DFT-HSE06 predicts that AgSbHF5 [I4mm] (remark: doubtful: it includes the strain energy of another functional's geometry) has an energy of formation of -1.7 eV/atom.

r2SCAN+D3(BJ) predicts that SnPt3S8 [P2/m] has an energy of formation of -0.6 eV/atom.

DFT-r2SCAN predicts that CsSnBiI4Br2 [Cc] (remark: doubtful: it includes the strain energy of another functional's geometry) has an energy of formation of -1.1 eV/atom.

PET-OMat-S (machine-learned potential) gives Hf8Sn [I4/mmm] an energy of formation of -0.1 eV/atom.

MACE-MPA-0 (machine-learned potential) predicts that VRu8 [I4/mmm] has an energy of formation of 0.0 eV/atom.

DFT-HSE06 predicts that Ti2Bi [I4/mmm] (remark: doubtful: it includes the strain energy of another functional's geometry) has an energy of formation of -0.2 eV/atom.

DFT-HSE06 predicts that Zn2ZrSn3O10 [Cm] has an energy of formation of -1.9 eV/atom.

DFT-r2SCAN gives CsFeI3 [C2/m] an energy of formation of -1.1 eV/atom.